First-principles data

crystal; symmetry; theory; mean electron effective mass [m_e]
ordered SrHf₀.₅Ti₀.₅O₃; Pmm2, orthorhombic; PBEsol; 1.49